Computed values

Calculations on Li incorporated on the C sublattice (Li_C) in 3C-silicon carbide (net charge +1 e, 2 unpaired e⁻, Li relaxed off-site as in an interstitial-vacancy complex) with hybrid DFT (HSE06) (remark: from a small supercell, whose images affect the defect strongly; rough, as a distortion around the defect is nearly unstable) yield an on-site force constant of Li (softest direction) of 6.5 eV/Å², an on-site force constant of Li (intermediate direction) of 11.9 eV/Å² and an on-site force constant of Li (stiffest direction) of 12.1 eV/Å².